Computed values

RPBE on rescaled r2SCAN geometries run on Cu2Al3 (P-3m1), free-standing 1.43 nm thick (11-20) film, 7 atomic layers (remark: not checked against measurements) finished: excess energy with respect to bulk at 0 K = 0.107 eV/atom, effective surface energy γ_eff at 0 K (excess energy per nominal area) = 0.81 J/m²